Crystal	Case	Theory	Remark	Electron affinity measured from the bulk E_C to the mean of the two surface vacuum levels [eV]
unsupported 6-cation-layer HfO₂ (011) slab cleaved from the monoclinic P21/c phase	clean surface	HSE06 on r²SCAN+rVV10 geometries	not checked against measurements; the k-mesh can miss a band edge	1.36